First-principles data

formula, space group, case, theory, remark, result
tetragonal Hg3Zn4Se7, "I-4m2, no. 119", -, GGA-PBEsol, -, lowest optical phonon frequency at Γ (imaginary shown as negative) 21.41 cm^-1; mean κ_lat (T = 300 K) 2.200 W m-1 K-1; κL perpendicular to c at 300 K 2.636 W m-1 K-1; average κL at 300 K (isotopically pure) 2.223 W m-1 K-1
trigonal CdZn5S3Te3, "P3m1, no. 156", -, GGA-PBEsol, -, lowest optical phonon frequency at Γ (imaginary shown as negative) 23.02 cm^-1; mean κ_lat (T = 300 K) 3.065 W m-1 K-1; κL perpendicular to c at 300 K 3.815 W m-1 K-1; average κL at 300 K (isotopically pure) 3.138 W m-1 K-1
cubic Ca3GeO5, "P-43m, no. 215", -, GGA-PBEsol, -, "lowest optical phonon frequency at Γ (imaginary shown as negative) 150.1 cm^-1; relative permittivity εr (electronic contribution, averaged over directions) 3.620; directionally averaged long-wavelength refractive index 1.903; ne − no 0.000"
tetragonal Ba2IrZnN, "P4/mmm, no. 123", [110] axis strained uniaxially by +2%, N12, -, lowest optical phonon frequency at Γ (imaginary shown as negative) -42.16 cm^-1
hexagonal Sb2Te, P-3m1, -0.8% uniaxial strain along [1-100], rVV10, -, lowest optical phonon frequency at Γ (imaginary shown as negative) 25.49 cm^-1
trigonal La3In2Ga, "P-3m1, no. 164", -, GGA-PBEsol, -, lowest optical phonon frequency at Γ (imaginary shown as negative) 59.50 cm^-1
rutile SnO2, -, [110] axis strained uniaxially by -0.8%, AM05, -, lowest optical phonon frequency at Γ (imaginary shown as negative) 105.9 cm^-1
V2Ni, Fmmm, -1% biaxial strain in the (010) plane, MEAM (force field), doubtful: it relaxed to a cell whose proportions differ from the given one's by over 8%, lowest optical phonon frequency at Γ (imaginary shown as negative) 116.0 cm^-1
tetragonal Na3H2At, "I4/mmm, no. 139", ε_biax = +1% in the (001) plane, r²SCAN, -, "lowest optical phonon frequency at Γ (imaginary shown as negative) 57.78 cm^-1; relative permittivity εr (electronic contribution, averaged over directions) 3.398; directionally averaged long-wavelength refractive index 1.843; ne − no 0.009"
YSc2Ga2N5, R-3m, -, GGA-PBEsol, -, "lowest optical phonon frequency at Γ (imaginary shown as negative) 76.58 cm^-1; relative permittivity εr (electronic contribution, averaged over directions) 9.463; κL perpendicular to c at 300 K 6.244 W m-1 K-1; directionally averaged long-wavelength refractive index 3.076"
tetragonal AuCd2AlSe4, "I-42m, no. 121", -, GGA-PBEsol, -, lowest optical phonon frequency at Γ (imaginary shown as negative) 11.24 cm^-1
monoclinic K4H2ClBr, "P2/m, no. 10", "+3% equibiaxial strain in (001), other strain components zero", GGA-PBEsol, -, lowest optical phonon frequency at Γ (imaginary shown as negative) 52.27 cm^-1